ordered HgS0.25Se0.75 (Cm) by Stillinger-Weber (force field) → lowest zone-center optical phonon frequency (negative if imaginary) 47.17 cm⁻¹
cubic double perovskite strontium aluminum tantalate, (110)-plane biaxial strain: +2% by v2-sregTM → calculated bandgap energy 3.61 eV
ordered HgSn0.5Ge0.5As1.5P0.5 (P1) by DFT-r2SCAN → volumetric mass density 6.739 g/cm³, mean NN distance 2.464 Å, a-axis lattice constant 5.985 Å, cell length b 6.008 Å, unit-cell edge length c 7.167 Å, average nearest-neighbor distance around P (CN = 4) 2.500 Å
GaGeSb (P-3m1) by optPBE-vdW → mean density of states in a window of roughly ±0.2 eV centred on EF 0.097 states/eV per atom